Computed values

- Hf$_{2}$PSe$_{2}$ [R$\bar{3}$m], isolated sheet, 2 ML: HSE06+D3(BJ) (remark: doubtful) work function 5.19 eV
- ScNbRuRh [F-43m], (110) surface, 6.7 Å film: HSE06 hybrid DFT work function 4.29 eV
- Ta$_{7}$Se$_{12}$ [C2/m], isolated sheet, 1 layer thick: HISS work function 5.74 eV
- Co6PdNi [P3m1], (11-20) surface, 6.3 Å film: HSE06 hybrid DFT (remark: doubtful: the cells may be in different spin or electronic states, so their differences needn't come from the stated change) work function 4.21 eV
- Ba2Ir3O8 [C2/m], (110) surface, 11.1 Å film: SG4 work function 3.28 eV
- (10$\bar{1}$0)-oriented BaIrRh$_{2}$In$_{4}$ surface [R$\bar{3}$m], film 6.5 angstroms in thickness: TM work function 3.68 eV
- (110)-oriented WIr$_{5}$Al$_{4}$ surface [P4/mmm], film 4.1 angstroms in thickness: HSE06 hybrid DFT work function 4.95 eV
- (10$\bar{1}$0)-oriented Fe$_{3}$Al$_{2}$Si surface [P6$_{3}$/mmc], film 12.4 angstroms in thickness: r2SCAN meta-GGA work function 4.58 eV
- (010)-oriented PtCu$_{2}$Al surface [C2/m], film 8.3 angstroms in thickness: HSE06 hybrid DFT work function 4.36 eV
- HfSb2 [I4/mcm], (101) surface, 6.8 Å film: r²SCAN+SOC work function 4.49 eV
- ZrNiBi [Cmcm], sheet, 1 layer: r²SCAN+D3(BJ) work function 4.19 eV
- (001)-oriented Ni$_{2}$SeTe$_{2}$ surface [P$\bar{1}$], film 5.0 angstroms in thickness: HSE06 hybrid DFT work function 5.02 eV